hybrid DFT (HSE06) gives Al on Si's site next to B on C's site in 4H-SiC in P63mc (4H polytype, charge -1, spin 1/2, on the hexagonal site of Si and the quasi-cubic site of C, about Cs symmetry, nucleus: Al with 3 C at 1.96 Å and 1 B at 2.12 Å, part of the defect, 2.12 Å from the atom with the most spin) (remark: the isotropic part lacks core polarization) a ²⁷Al Fermi contact coupling A_iso of 71.8 MHz and an axial part b of the aluminum-27 hyperfine interaction (A∥ = A_iso + 2b) of 28.7 MHz.